Simulation summary

LDA predicts that Hf5Al4 [P6_3/mcm] (remark: doubtful: it includes the strain energy of another functional's geometry) has a ΔH_f of -0.33 eV per atom.